First-principles data

1. hexagonal LiAgGa [#187]: DFT-r2SCAN bulk elastic modulus 62 GPa